Simulation summary

Q: What does r²SCAN+SOC give for p-type carriers in AgCu2SbSe4 (space group I-42m, #121) (remark: The undoped crystal's own electrons and holes change the coefficient by 10 μV/K or more up to 10²⁰ per cm³ at 300 K, up to 10²⁰ at 600 K and up to 10²¹ at 900 K, and the second set's often at heavier doping and lower temperature too. Those values, of which some even have their sign reversed, hang on the overlap, and on giving electrons and holes the same relaxation time. r2SCAN can close a real gap)?
A: The (PF/τ)_max (300 K) is 12 ×10¹⁰ W/(m K² s), the (PF/τ)_max (600 K) is 39 ×10¹⁰ W/(m K² s) and the (PF/τ)_max (900 K) is 57 ×10¹⁰ W/(m K² s).